First-principles data

Q: What does DFT (r2SCAN) give for Al₂Ni₂PdPtTi₂ [P4̄m2]?
A: The field gradient Vzz (Pt) is 0.39 ×10²¹ V/m², the field gradient's asymmetry (Pt) is 0.00 and the field gradient's asymmetry (Al) is 0.83.

Task: estimate the r2SCAN+rVV10 result for AgAuS₂Te₂ [P2/c].
Answer: field gradient Vzz (Au) 22.5 ×10²¹ V/m², field gradient's asymmetry (Au) 0.15, quadrupole coupling size (Au) 297 MHz and highest NQR line (Au) 149 MHz

Task: estimate the r2SCAN+rVV10 result for Ag₂Br₈IrNa [P1̄].
Answer: field gradient Vzz (Ag) -4.32 ×10²¹ V/m²

Q: What does DFT (r2SCAN) give for HfMn₂Pt₉ [P4/mmm]?
A: The field gradient Vzz (Hf) is -2.24 ×10²¹ V/m², the quadrupole coupling size (Hf) is 182 MHz and the highest NQR line (Hf) is 39.0 MHz.

Task: estimate the DFT (r2SCAN) result for CaIrLaSr₂ [P4/mmm].
Answer: field gradient Vzz (La) -7.64 ×10²¹ V/m², quadrupole coupling size (La) 38.0 MHz and highest NQR line (La) 8.15 MHz

Q: What does DFT (r2SCAN) give for Ir₂La₄Pt [I4̄2d]?
A: The field gradient Vzz (Ir) is -30.8 ×10²¹ V/m² and the field gradient's asymmetry (Ir) is 0.25.

Task: estimate the DFT (r2SCAN) result for Au₂Ba₆InPt [R3].
Answer: field gradient Vzz (Pt) -0.38 ×10²¹ V/m² and field gradient's asymmetry (Pt) 0.00

Task: estimate the DFT (r2SCAN) result for HfPt₂Zn₃ [P6/mmm].
Answer: field gradient Vzz (Pt) 10.6 ×10²¹ V/m² and field gradient's asymmetry (Pt) 0.00